Calculated properties

Within rev-vdW-DF2//r²SCAN+rVV10, the reaction 1/2 H2(g) → H(surface) on initially clean GaAs(110) after adsorption of 4.4 H atoms per nm² (1.35 nm² supercell) (remark: r2SCAN+rVV10 missed its lab check on metals) is found to have a mean reaction energy between zero coverage and this coverage of -0.06 eV and a mean energy of reaction for raising the coverage from 3.0 per nm² to this value of -0.12 eV.
gaseous GeMe3(NEt2) (name: (diethylamino)trimethylgermane) was studied in binary-encounter-Bethe (BEB) theory on G0W0 levels//ωB97X-D3(BJ) (remark: not checked against measurements), where its electron energy E_max at peak ionization cross section equals 70 eV.
Within optB86b-vdW on r²SCAN geometries, Rh on C's site in TiC (Fm-3m) (remark: not checked against measurements) is found to have a defect formation energy of dissolved Rh, carbon chemical potential from diamond, Rh from its bulk of 5.07 eV.
Within HSE06 on r²SCAN geometries, an O atom (bonded to 3 Ga and 1 Zn; 3.19 Å from the defect) at interstitial H (charge -1; as H on metal; nearest metals Ga at 1.6 Å, Ga at 2.3 Å, Ga at 2.6 Å, Ga at 3.0 Å and Ga at 3.2 Å) in amorphous Ga-Zn-O with Ga:Zn = 5:1 (remark: such values missed their lab check; a learned potential made the glass; usually not the lowest form at this charge) is found to have an electric quadrupole coupling constant C_Q of the O-17 nucleus of -1.90 MHz.
Within HSE06 on r²SCAN geometries, a Zn atom (bonded to 5 O at 2.01 to 2.47 Å) in amorphous Ga-Zn-O with Ga:Zn = 1:5 (sample 6, generated by quenching, no defect introduced) (remark: such values missed their lab check; a learned potential made the glass) is found to have a ⁶⁷Zn quadrupolar coupling constant C_Q of -16.7 MHz.
One impact of a neutral 25 eV Ar atom on hydroxylated monoclinic HfO2(-111), with 2.3 terminal OH, 2.3 bridging OH and 2.3 H2O per nm² (incident along the normal, aimed at a point 0.1 Å from the highest Hf atom, on a line that passes 1.78 Å from O 1.0 Å below the top and 0.10 Å from Hf 2.1 Å below the top, slab at 0 K, depths below the host's highest atom, negative above it) was studied in r²SCAN molecular dynamics (remark: the total energy wasn't well conserved; one trajectory, not a mean), where its instantaneous projectile kinetic energy (t = 39.8 fs) equals 9.45 eV, its instantaneous projectile kinetic energy (t = 48.8 fs) equals 10.74 eV, its instantaneous projectile kinetic energy (t = 57.8 fs) equals 10.89 eV and its instantaneous projectile kinetic energy (t = 66.8 fs) equals 10.90 eV.
Mode I cleavage on (101) in orthorhombic iridium silicide IrSi (Pnma, No. 62) (MnP-type, b < a < c, cleaved between atomic layers 0.98 Å apart, both faces Si-terminated) was studied in r2SCAN, where its decohesion energy without relaxation at a separation of 1.05 Å beyond the equilibrium interplanar spacing equals 3.089 J/m^2, its decohesion energy without relaxation at a separation of 1.4 Å beyond the equilibrium interplanar spacing equals 3.797 J/m^2, its decohesion energy without relaxation at a separation of 1.9 Å beyond the equilibrium interplanar spacing equals 4.291 J/m^2, its decohesion energy without relaxation at a separation of 2.6 Å beyond the equilibrium interplanar spacing equals 4.597 J/m^2, its decohesion energy without relaxation at a separation of 3.6 Å beyond the equilibrium interplanar spacing equals 4.722 J/m^2 and its unrelaxed cleavage energy at full separation equals 4.764 J/m^2.
Within B3LYP-D4/C-PCM, the first transition state in the aqueous cleavage of the Si-O bond of Si(CH3)2-O in the ring Si(CH3)2O(SiH2O) (a cluster model of a low-k organosilicate) by H3PO4 (3 further explicit waters, etchant at 1 mol/L, associative path; at this point: Si-O forms) is found to have an interatomic distance r(Si-O) for the bond to the departing group of 1.745 Å, a magnitude of the imaginary wavenumber of 59 cm⁻¹, a d(Si–O) of the forming bond of 2.404 Å and a bond angle between the attacking and departing groups of 80 °.
Within ωB97M-V/SMD//B3LYP-D4, the first intermediate in the aqueous cleavage of the Si-O bond of Si(NH2)3-OSiH3 (a cluster model of silicon oxynitride) by HO2⁻ (keeping its O-O bond) (3 further explicit waters, etchant at 1 mol/L, associative path; at this point: adduct) is found to have a Wiberg bond order between the central Si and the leaving O of 0.47, a q_IAO(central Si) of 1.74 e and an intrinsic atomic orbital (IAO) charge of the departing oxygen of -1.02 e.
the first intermediate in the aqueous cleavage of the Si-O bond of SiF3-OSn(OH)3 (a cluster model of a silicate of Sn) by acid hydrolysis with H3O⁺ (3 further explicit waters, etchant at 1 mol/L, associative path; at this point: adduct) was studied in B3LYP-D4/C-PCM, where its interatomic distance r(Si-O) for the bond to the departing group equals 1.645 Å.
The added Zr atom (originally bonded to 6 F) carrying 4 OiPr (the surface has 4 F fewer) on β-ZrF4(100) plus one ZrF4 formula unit (1.54 nm² supercell) was studied in r²SCAN+rVV10 (remark: a state may be metastable), where its Bader charge of the Zr atom equals 2.67 e, its sum of the Bader charges of the ligands equals -2.32 e, its displacement of the Zr atom away from the surface equals 0.66 Å, its shortest bond length between the Zr atom and the surface equals 2.18 Å and its remaining back-bond count of the Zr atom to the surface equals 2.
The band of the N-H stretch of hydrogen-bonded NH2 bonded to Hf and Si (the higher in wavenumber of 2 such; one mode per cell) at the reacting site after the step N-HfCl(NH2)2* + NH3 → N-Hf(NH2)3* + HCl (earlier: HfCl4 binds at N-H and loses Cl as HCl, then NH3 replaces the grafted group's Cl with NH2, releasing HCl (twice)) on β-Si3N4(0001) with surface densities of 6.0 nm⁻² for NH2 and 6.0 nm⁻² for NH (1.5 nm² surface cell) was studied in PBEsol (remark: such values missed their lab check in r2SCAN+rVV10; the product may have lower forms), where its harmonic normal-mode frequency equals 3119 cm⁻¹.
a lone Mn atom adsorbed on Ir(111) with both in-plane lattice constants expanded by 3% was studied in PBEsol (remark: not checked against measurements), where its activation energy for adatom hopping along the easiest direction equals 0.271 eV.
Al_C–S_C in cubic C (Fd-3m, No. 227) (charge 0, spin 1/2, about Cs symmetry, nucleus: C with 3 C at 1.48 to 1.55 Å and 1 S at 1.71 Å, 1.71 Å from the atom with the most spin, mean of 2 alike) was studied in HSE06, where its smallest-magnitude principal component of the carbon-13 HFC tensor equals 136 MHz, its ¹³C hyperfine principal value A2 (intermediate in magnitude) equals 137 MHz, its ¹³C hyperfine tensor eigenvalue with the largest absolute value equals 195 MHz and its core contribution to A_iso(¹³C) equals -19.9 MHz.
an O vacancy near the interface of monoclinic ZrO2 with its (001) face on amorphous SiO2 (a-SiO2 side, 6.2 Å from interface 2, site with 2 Si nearest neighbors) was studied in HSE06 (remark: one site in one model; this method missed its lab check), where its isotropic hyperfine coupling constant A_iso of the 29Si nucleus with the most spin density, charge state +1 equals -1147.6 MHz.
Within binary-encounter-Bethe (BEB) theory on G0W0 levels//ωB97X-D3(BJ), gaseous HfCpMe3 (name: (cyclopentadienyl)trimethylhafnium) (remark: not checked against measurements) is found to have a total ionisation cross section σ_ion for 70 eV electrons of 27.3 Å², a total ionisation cross section σ_ion for 100 eV electrons of 26.2 Å², a total ionisation cross section σ_ion for 200 eV electrons of 20.4 Å², a total ionisation cross section σ_ion for 500 eV electrons of 11.8 Å² and a total ionisation cross section σ_ion for 1000 eV electrons of 7.09 Å².
HF2⁻-induced splitting of InF2(H2O)-OIn(OH)2(H2O) (In2O3 model cluster) at its In–O bond under aqueous conditions (3 additional explicit water molecules, 1 M etchant, pathway in which the metal first binds the incoming group) was studied in ωB97M-V/SMD//B3LYP-D4 (remark: this method missed its lab check; the change with temperature is unreliable; the metal has fewer neighbors than in many solids, so may react far more easily than its film; the metal may hold too few waters; ωB97M-V's barriers on metals are below measured ones; forms with a further bridge, which can be much lower, were left out), where its Gibbs free energy barrier at 80 °C (largest rise from the reactants or any preceding minimum) equals 44.4 kJ mol⁻¹ and its decadic logarithm of the Eyring–Polanyi rate per bond in s⁻¹ at 80 °C with etchant at 1 mol dm⁻³ equals 6.3.
Within HSE06 ΔSCF on r²SCAN+rVV10 geometries, a C atom (bonded to 3 H and In; one of 2 alike) of intact adsorbed InMe2Cl on SiO2(101) (α-cristobalite, single SiOH: 4.9 nm⁻²) (coverage 0.61 × 10¹⁴ cm⁻²) (remark: its lab check passed, but had no case like this) is found to have an EB(C 1s) (adsorbate-free surface E_vac = 0, calibrated to one experimental line) of 289.40 eV.
outward diffusion of H at the Mo/Si-terminated tetragonal MoSi2(110) surface (9.3 H nm⁻² adsorbed layer with 5 atoms per cell, most weakly bound atom from its lowest-energy site at depth 2.15 to 4.3 Å to its lowest-energy site at depth 0 to 2.15 Å, other atoms of the layer left on the surface, tunneling excluded) was studied in rev-vdW-DF2 + harmonic transition-state theory (remark: not checked against measurements), where its log₁₀(k/s⁻¹) at 200 °C equals 8.4, its log₁₀(k/s⁻¹) at 300 °C equals 9.2 and its log₁₀(k/s⁻¹) at 400 °C equals 9.8.
Within PW6B95-D3(BJ)//ωB97X-D3(BJ), the gas-phase oxidative insertion of Rh(Me-amd)(CO)2 into CH4 to form RhH(Me-amd)(CH3)(CO)2 (Me-amd: N,N'-dimethylacetamidinate) (remark: the same calculation in ωB97M-V missed its lab check on activation energies) is found to have an enthalpy of activation at 298 K (singlet pathway, from separated reactants) of 171.2 kJ mol⁻¹.
gaseous AlH2(vinyl) (name: dihydrido(vinyl)aluminium) was studied in binary-encounter-Bethe (BEB) theory on G0W0 levels//ωB97X-D3(BJ) (remark: not checked against measurements), where its total ionisation cross section σ_ion for 100 eV electrons equals 8.74 Å², its total ionisation cross section σ_ion for 200 eV electrons equals 6.60 Å², its total ionisation cross section σ_ion for 500 eV electrons equals 3.73 Å² and its total ionisation cross section σ_ion for 1000 eV electrons equals 2.22 Å².
Within LC-ωPBE-D3(BJ)/SMD//B3LYP-D4, the aqueous cleavage of the Si-As bond of SiH2(OH)-AsH2 (a cluster model of arsenic-doped silicon) by F⁻ with NH4⁺ (3 further explicit waters, etchant at 1 mol/L, its parts already together, associative path) (remark: this method missed its lab check) is found to have a G_rel of the product complex (25 °C, reference: infinitely separated reactants) of -31.2 kJ mol⁻¹.
Within r2SCAN, an O atom (bonded to 1 In, 1 Ga and 2 Zn; to 1 In, 1 Ga and 1 Zn without the defect; 3.41 Å from the defect) at an O vacancy (charge 0; the missing O was bonded to 1 In, 1 Ga and 2 Zn; nearest metals In at 1.6 Å, Ga at 1.9 Å, Zn at 2.1 Å, Zn at 2.1 Å and Zn at 3.5 Å) in amorphous In-Ga-Zn-O (In:Ga:Zn = 1:3:6) (remark: not checked against measurements; a learned potential made the glass; with the core hole its sign may differ) is found to have an initial-state ΔBE(O 1s) vs. the O mean in the defect-free film of 0.24 eV and an O 1s binding energy shift in the initial-state approximation, relative to the same atom without the defect of 0.51 eV.
ZrO2:Nd (6.25 cat%) in the monoclinic P21/c phase with compensating V_O on 1.56% of sites (coherent with the (001) plane of the polar phase at 0% biaxial strain, in its own most stable orientation, one SQS supercell (Zr30Nd2O63)) was studied in r2SCAN (remark: not checked against measurements), where its energy relative to the polar orthorhombic Pca2_1 film equals -22.4 meV per formula unit.